First-principles data

r²SCAN gives a Zn atom (bonded to 4 O; 3.24 Å from the defect) at an O vacancy (charge +2; the missing O was bonded to 2 In, 1 Ga and 1 Zn; nearest metals In at 2.3 Å, Zn at 2.4 Å, In at 2.4 Å, Ga at 2.7 Å and Zn at 3.2 Å) in amorphous InGaZnO4 (cooled at 3 K/ps) (remark: not checked against measurements; a learned potential made the glass; without the cell's charged background, about 0.2 eV higher per unit of positive charge; with the core hole its sign may differ) a Zn 1s binding energy shift in the initial-state approximation, relative to the Zn mean in the pristine film of -0.03 eV and a Zn 1s binding energy shift in the initial-state approximation, relative to the same atom without the defect of 0.15 eV.